Calculated properties

Mg2In2O5 (R3m) (+3% uniaxial strain parallel to [0001]) was studied in r2SCAN meta-GGA, where its average transverse strain equals -0.627 %.
Mg5ZnTe6 (P-31m) (-2% uniaxial strain parallel to [0001]) was studied in HSE06 hybrid DFT, where its average transverse strain equals 0.493 %.